DFT results

Q: What does r2SCAN+rVV10 with HSE06 band edges give for monoclinic V2Se9 (110) contacted by monoclinic Pd5B2 (100) (remark: this method failed a lab check: a barrier's change between two metals on one substrate)?
A: The Schottky barrier height for electrons is 0.852 eV and the Schottky barrier height for holes is 0.681 eV.

Task: estimate the r2SCAN+rVV10 result for tetragonal BaHBr (001) with a monoclinic CuNbO3 (110) overlayer.
Answer: ideal work of separation 0.686 J m⁻², shortest nearest-neighbor distance across the interface 2.62 Å and interface dipole barrier 0.305 eV